With r²SCAN, we obtain for Ag5AsS5 (space group C2/m, monoclinic) an average interband ε₂ between 800 and 2500 nm of 14.

Calculations on Ba3N2Sn2 (space group P2_1/m, monoclinic) with r2SCAN+rVV10 yield an unscreened free-carrier plasma energy ħω_p of 2.04 eV, a lowest principal unscreened plasma frequency of 0.52 eV, a first (lowest) plasmon energy of 10.48 eV, a solar-weighted absorptance of an optically thick sample of 68 %, a VLT (10 nm film) of 48 % and a hyperbolic bandwidth of 0.61 eV.

Calculations on CoO14S2Sm2Te2 (space group P-1, triclinic) with r2SCAN+U yield a spin splitting between the valence band edges of 0.07 eV and an energy of the other spin channel's band edge above the conduction band minimum of 0.38 eV.

Calculations on InPoSn (space group R-3m, rhombohedral) with r2SCAN+rVV10 yield a formation enthalpy of -0.19 eV per atom.